{"compound": "the gas-phase dissociative ionization e⁻ + CH3C≡CH → CH2C≡CH + H⁺ + 2 e⁻", "system": "parent molecule: propyne", "method": "B2GP-PLYP-D3(BJ)//ωB97X-D3(BJ)", "remark": "this method's mean absolute error is over its lab check's limit", "thermochemical threshold energy at 0 K [eV]": 17.39}
{"compound": "Cl-transfer step from adsorbed IrCl(CO) to the Ir(111) surface, IrCl(CO)* → Ir(CO)* + Cl*", "method": "r²SCAN+rVV10//rev-vdW-DF2", "remark": "this method puts whole depositions too far uphill", "reaction energy (each species adsorbed separately) [eV]": 0.50}
{"compound": "oxygen incorporated at one Si lattice site 3.1 Å beneath the PtSi(011) surface (Si-terminated)", "system": "axes b < a < c, O relaxes off the site", "method": "RPBE on rescaled rev-vdW-DF2 geometries", "remark": "the same calculation in rev-vdW-DF2 missed its lab check on pure metals; a whole plane shifted sideways, so it may depend on the slab's size", "substitution energy (O taken from gaseous H2O minus H2, Si returned to solid Si) [eV]": 2.40, "segregation energy (from the like site 5.1 Å deep, negative if this site is favored) [eV]": -0.72}
{"compound": "Al-doped polar orthorhombic (Pca2_1) ZrO₂ with Al on 6.25% of cation sites, compensating vacancies on 1.56% and uncompensated vacancies on 3.12% of the O sites", "system": "stress-free, one quasi-random Zr30Al2O61 cell, uniform polarization reversal with oxygen crossing the cation planes, through Pbcm", "method": "r²SCAN+rVV10", "mean travel of the anions relative to the cations [Å]": 0.764, "effective charge of an anion over its travel [e]": -2.03}
{"compound": "RP-structured Sr₃Ti₂O₇", "system": "(001) film clamped to the lattice of SrMoO3, space group Fmm2, the ideal Ruddlesden-Popper cell's axes a ≤ b, single domain at 0 K and fixed strain", "method": "r²SCAN+rVV10 with PBEsol's Born charges and ε∞", "remark": "this method missed its lab check; functionals give different space groups; the cell is polar, so this may be a frozen ferroelectric's response", "permittivity between fields of ±1 MV/cm (normal to the film)": 24.0, "polarization induced by 1 MV/cm (normal to the film) [μC/cm²]": 2.04, "energy density stored at 1 MV/cm (normal to the film) [J/cm³]": 1.02}
{"compound": "Cl-decorated O vacancy near the interface of amorphous Al₂O₃ on amorphous InGaZnO₄", "system": "6.4 Å into the amorphous InGaZnO4 from interface 1", "method": "r2SCAN meta-GGA", "remark": "one site in one model; the defect moves or rebonds away from this site; a lower structure may be missing; includes a wider rearrangement of the stack; not checked against measurements", "passivation reaction energy (negative if exothermic) exchanging atoms with Cl2 molecules (Fermi level at mid-gap of amorphous InGaZnO4) [eV]": 0.21, "passivation reaction energy (negative if exothermic) from HCl, releasing 1/2 H2 (Fermi level at mid-gap of amorphous InGaZnO4) [eV]": 1.18}
{"compound": "a-InZnO (In:Zn = 1:1)", "system": "O atom (bonded to 3 In and 1 Zn; 2.59 Å from the defect) at an O vacancy holding two H (charge 0; as two H on metals; the missing O was bonded to 4 In; nearest metals In at 2.1 Å, In at 2.2 Å, In at 2.2 Å, In at 2.3 Å and Zn at 3.5 Å)", "method": "r2SCAN meta-GGA", "remark": "not checked against measurements; a learned potential made the glass; with the core hole its sign may differ", "initial-state O 1s binding-energy shift (relative to its element's mean in the defect-free film) [eV]": 0.24, "initial-state O 1s binding-energy shift (relative to the same atom without the defect) [eV]": 0.00}
{"compound": "Si(100)-(2×1) passivated with one H per dimer atom (two per dimer)", "system": "etch step (*O)2(*SiH)SiH + H(g) → (*O)2SiH2 + *SiH• (H• breaking the Si-Si dimer bond; O inserted in two of its back bonds), 1.18 nm² cell", "method": "RPBE//r²SCAN+rVV10", "remark": "not checked against measurements", "reaction energy (from the separated reactants to the product) [eV]": -1.36}
{"compound": "gaseous WSF⁺", "system": "cation of: fluorosulfidotungsten", "method": "ωB97M-V//ωB97X-D3(BJ)", "ground-state spin multiplicity": 3}
{"compound": "Au single atom on freestanding 1H-MoS₂ (monolayer) with a 21.8° tilt grain boundary of 5-7 dislocation cores and S-S bonds", "system": "where it lands, in a periodic sheet of 120 atoms", "method": "HSE06+rVV10 on r²SCAN+rVV10 geometries", "remark": "the cell has a second, opposite boundary; the spin state depends on the k-mesh", "highest filled level relative to the vacuum (on the atom's side) [eV]": -5.52, "lowest empty level relative to the vacuum (on the atom's side) [eV]": -5.13}
{"compound": "Cu2O(100) with 5.6 bridging OH per nm² (a model of copper's native oxide)", "system": "reaction Zr(NMe2)4 → Zr(NMe2)3* + NMe2* (with further changes of bonds; Zr(NMe2)4 = tetrakis(dimethylamido)zirconium), 1.43 nm² cell, gas at 10 Pa", "method": "transition-state theory on rev-vdW-DF2//r²SCAN+rVV10", "remark": "this method missed its lab check on sticking probabilities; crowded by its periodic images; includes a rearrangement of the surface; other bonds change too; the product can fall back, so it assumes a further step that takes 1 s; the saddle may be that of another motion; with estimated vibrations", "log10 of the net rate per site in s⁻¹, ignoring competing reactions (150 °C)": -1.6, "log10 of the net rate per site in s⁻¹, ignoring competing reactions (250 °C)": -5.0, "log10 of the net rate per site in s⁻¹, ignoring competing reactions (350 °C)": -7.3, "log10 of the net rate per site in s⁻¹, ignoring competing reactions (450 °C)": -8.9}
{"compound": "H_O in a-InGaO (In:Ga = 1:2)", "system": "charge +1, with H bonded to Ga at 1.67 Å, Ga at 1.69 Å, and 2.50 Å from the nearest O", "method": "r2SCAN meta-GGA", "remark": "a learned potential made the glass; this method's wavenumbers just missed their lab check", "highest harmonic wavenumber of H [cm-1]": 1793, "Bader charge of H [e]": -0.46}
{"compound": "gaseous Mo(cod)(CO)3", "system": "name: tricarbonyl(1,5-cyclooctadiene)molybdenum", "method": "ωB97M-V//ωB97X-D3(BJ)", "C 2p share of the extra electron's orbital in the relaxed anion [%]": 50, "Mo 4d share of the extra electron's orbital in the relaxed anion [%]": 24, "O 2p share of the extra electron's orbital in the relaxed anion [%]": 11, "share of the extra electron's orbital in the relaxed anion that lies outside the free atoms' occupied shells [%]": 5, "root-mean-square radius of the extra electron's orbital in the relaxed anion [Å]": 2.2}
{"compound": "P-4m2 Si₃Ge with 7.5×10²⁰ B atoms/cm³ occupying 6.25% of the Ge positions", "system": "ordered alloy, periodic array of neutral dopants, at the undoped r2SCAN lattice, no spin-orbit coupling", "method": "TASK on r²SCAN geometries", "remark": "not checked against measurements", "Fermi level below the valence band edge [eV]": 0.309, "Fermi level below the conduction band edge [eV]": 1.075}
{"compound": "baddeleyite-type hafnium(IV) oxide", "system": "S_O-N_O complex, charge +1, on the O site with 3 Hf at 2.04 to 2.14 Å", "method": "r2SCAN meta-GGA", "remark": "such values missed their lab check, which had only other elements; the frozen core may make Hf's shifts 10 to 20% too large", "initial-state Hf 4f binding-energy shift from the perfect crystal (one atom 2.0 Å from the defect's centre) [eV]": 0.05, "initial-state Hf 4f binding-energy shift from the perfect crystal (one atom 2.7 Å from the defect's centre, the lower in value of 2 sorts there) [eV]": 0.05, "initial-state Hf 4f binding-energy shift from the perfect crystal (one atom 2.7 Å from the defect's centre, the higher in value of 2 sorts there) [eV]": 0.24, "initial-state Hf 4f binding-energy shift from the perfect crystal (one atom 2.9 Å from the defect's centre) [eV]": 0.08, "initial-state Hf 4f binding-energy shift from the perfect crystal (one atom 3.4 Å from the defect's centre) [eV]": 0.43, "initial-state Hf 4f binding-energy shift from the perfect crystal (one atom 5.4 Å from the defect's centre) [eV]": 0.38}
{"compound": "Ru (0001), bare", "system": "reaction [C6H5N]H* + Ta(NMe2)5 → [C6H5N]Ta(NMe2)4* + HNMe2 (Ta(NMe2)5 = pentakis(dimethylamido)tantalum) at a full inhibitor layer of aniline (bound by aniline → C6H6N* + ½ H2; 1.9 per nm²), 1.57 nm² cell", "method": "r²SCAN+rVV10", "Bader charge of the reacting H atom at the transition state [e]": 0.48, "Bader charge of the reacting Ta atom at the transition state [e]": 2.72}
{"compound": "Ge (germanium)", "space_group": "Fd3̄m", "system": "substitutional As on the Ge site at the (111) extrinsic stacking fault, charge 0, with its carrier, as in a heavily doped crystal", "method": "r²SCAN (VASP)", "Bader charge of As (on the site nearest the fault plane) [e]": -0.4, "shortest As-Ge distance (on the site nearest the fault plane) [Å]": 2.498, "displacement of As off its site (on the site nearest the fault plane) [Å]": 0.01, "Bader charge of As (far from the fault) [e]": -0.4, "shortest As-Ge distance (far from the fault) [Å]": 2.507, "displacement of As off its site (far from the fault) [Å]": 0.00}
{"compound": "vapor-phase abstraction reaction of Al(CH₃)₃ with hydrogen atoms producing Al(CH₂)(CH₃)₂ and H₂", "method": "ωB97M-V//ωB97X-D3(BJ)", "reaction enthalpy at 298 K [kJ/mol]": -20.5, "Gibbs energy of reaction at 100 °C and 1 bar [kJ/mol]": -30.1, "Gibbs energy of reaction at 200 °C and 1 bar [kJ/mol]": -33.2, "Gibbs energy of reaction at 300 °C and 1 bar [kJ/mol]": -36.5, "Gibbs energy of reaction at 400 °C and 1 bar [kJ/mol]": -39.9}
{"compound": "Ti-substituted Hf₀.₅Zr₀.₅O₂ with the tetragonal P42/nmc structure and an Ti cation fraction of 12.5%", "system": "stress-free, one quasi-random Hf14Zr14Ti4O64 cell", "method": "r²SCAN+rVV10", "remark": "the tetragonal cell is distorted, and is tetragonal only on average", "effective coordination number of O": 3.0, "mean bond length of O [Å]": 2.095}
{"compound": "aqueous cleavage of the B-N bond of B(OH)2-NHB(NH2)2 (a cluster model of boron nitride) by HF", "system": "3 further explicit waters, etchant at 1 mol/L, associative path", "method": "r²SCAN-D4/SMD//B3LYP-D4", "remark": "this method missed its lab check", "Gibbs energy barrier at 25 °C (largest rise from the reactants or any minimum reached first) [kJ/mol]": 54.6, "log10 of the Eyring rate per bond in s⁻¹ (25 °C, 1 mol/L of etchant)": 3.2}
{"compound": "N₂H₄ on clean RuAl(110)", "system": "coverage 1.00 per nm², intact", "method": "rev-vdW-DF2", "shortest bond from adsorbate N to surface Ru [Å]": 2.21}
{"compound": "non-crystalline In–Ga–Zn oxide with [In]:[Ga]:[Zn] = 4:1:1", "system": "In atom (bonded to 6 O; 2.23 Å from the defect) at an O vacancy (charge +2; the missing O was bonded to 3 In and 1 Ga; nearest metals In at 2.2 Å, In at 2.3 Å, In at 2.4 Å, Ga at 2.4 Å and In at 3.1 Å)", "method": "HSE06 on r²SCAN geometries", "remark": "such values missed their lab check, which had only other elements; a learned potential made the glass", "quadrupole coupling C_Q of ¹¹⁵In [MHz]": -239}
{"compound": "H₂O(a) → OH(a) + H(a) on the Al-terminated (110) face of Al₃Ta", "method": "harmonic transition-state theory on rev-vdW-DF2", "remark": "this method missed its lab check on barriers", "log10 of the forward rate constant in s⁻¹ (200 °C)": 8.5, "log10 of the forward rate constant in s⁻¹ (300 °C)": 9.2, "log10 of the forward rate constant in s⁻¹ (400 °C)": 9.7, "log10 of the backward rate constant in s⁻¹ (300 °C, per site at unit coverages)": 1.8, "log10 of the reaction probability per collision from the gas (300 °C)": -1.5}
{"compound": "a (001) superlattice of rutile TiO2 and GeO2", "system": "1 and 3 cation planes in turn, stress-free, space group Cmmm, the ideal rutile cell's axes a ≤ b, single domain at 0 K and fixed strain", "method": "DFT (PBEsol)", "remark": "the same calculation in r2SCAN+rVV10 missed its lab check; undoped rutile TiO2 comes out much too soft", "mean static permittivity": 25.8, "static permittivity normal to the layers": 19.4, "static permittivity along a": 29.1, "static permittivity along b": 29.1, "static permittivity along c": 19.4}